Calculated properties

| Crystal | System | Theory | Remark | Result |
|---|---|---|---|---|
| otherwise H-terminated Si(111) | reaction Ge2H6(g) → Ge2H5* + H* (dissociative adsorption) at two neighbouring top atoms (bare Si and bare Si), 1.15 nm² supercell | transition-state theory on HSE06-D3(BJ)//r²SCAN+rVV10 | r2SCAN+rVV10 missed its lab check on barriers | log10 of the rate coefficient in s⁻¹ for crossing the barrier out of the adsorbed state at 800 °C 11.7; log10 of the rate coefficient in s⁻¹ for crossing the barrier out of the adsorbed state at 1000 °C 11.7 |
| gallium arsenide | Nb-for-Ga substitution (Nb_Ga) | r²SCAN with HSE06 band edges | - | zero-phonon line energy E_ZPL for capture of an electron by the defect with charge +1 1.06 eV; structural relaxation energy after a defect of charge +1 captures an electron 0.13 eV; average phonon energy ⟨ħω⟩ for electron trapping at a defect of charge +1 25 meV; HR factor S, lower limit (e⁻ capture, charge state +1) 5.2; classical nonradiative multiphonon (NMP) barrier for electron capture in charge state +1 1.66 eV; emission linewidth at room temperature for electron capture by the +1 charge state 0.20 eV |
| the gas-phase ion-pair formation e⁻ + GaMe(OMe)2 → GaMe(OMe)⁺ + OCH3⁻ + e⁻ | - | ωB97M-V//ωB97X-D3(BJ) | not checked against measurements | minimum energy thermochemically required for the reaction at 0 K 8.90 eV |
| rutile TiO2 | (100) film clamped to the lattice of IrO2, space group Pnn2, the ideal rutile cell's axes | DFT (LDA) | the same calculation in PBEsol on the r2SCAN+rVV10 structure missed its lab check | high-frequency dielectric constant along a 7.45; optical dielectric constant along the b axis 7.35; cc component of the high-frequency dielectric tensor ε∞ 7.41 |